Calculations on Nb on Zr's site next to Sr on Zr's site in monoclinic ZrO2 [P21/c] (charge -2, spin 1/2, about C1 symmetry, nucleus: O with 1 Zr at 1.99 Å, 1 Nb at 2.01 Å and 1 Sr at 2.44 Å, 2.01 Å from the atom with the most spin) with DD-PBE0 on HSE06 geometries (remark: the sign means little, as η is near 1) yield an eQV_zz/h at the ¹⁷O nucleus of 1.86 MHz.

Calculations on the (H_i–Sr_Hf) defect complex in monoclinic hafnium oxide (charge 0, spin 1/2, about C1 symmetry, nucleus: O with 1 O at 2.08 Å and 4 Hf at 2.18 to 2.44 Å, 2.08 Å from the atom with the most spin) with r²SCAN on HSE06 geometries (remark: this charge is never the stable one) yield an eQV_zz/h at the ¹⁷O nucleus of -6.10 MHz and a net spin within the atom's Voronoi cell of 0.401 electrons.

With r²SCAN on HSE06 geometries, we obtain for Ru_Al in corundum (alumina) (charge -2, spin 1/2, about C1 symmetry, nucleus: O with 3 Al at 1.75 to 1.86 Å and 1 Ru at 2.23 Å, 2.23 Å from the atom with the most spin) (remark: this charge is never the stable one) an eQV_zz/h at the ¹⁷O nucleus of 2.34 MHz and a net spin within the atom's Voronoi cell of 0.068 electrons.

With r²SCAN on HSE06 geometries, we obtain for the (H_i–Ga_Hf) defect complex in ordered Hf0.5Zr0.5O2 [Pc] (polar orthorhombic phase, Hf and Zr in alternate (001) planes, charge -1, spin 1/2, about C1 symmetry, nucleus: O with 1 Hf at 1.98 Å and 1 Zr at 2.04 Å, 2.47 Å from the atom with the most spin) (remark: this charge is never the stable one) an eQV_zz/h at the ¹⁷O nucleus of 1.20 MHz and a net spin within the atom's Voronoi cell of 0.043 electrons.

Calculations on the (Ti_Hf–Al_Si) defect complex in hafnium silicate (HfSiO4) [I4_1/amd] (charge +1, spin 1, about C1 symmetry, nucleus: O with 1 Si at 1.65 Å, 1 Hf at 2.18 Å and 1 Ti at 2.29 Å, 4.03 Å from the atom with the most spin) with r²SCAN on HSE06 geometries (remark: the sign means little, as η is near 1) yield an eQV_zz/h at the ¹⁷O nucleus of 3.81 MHz.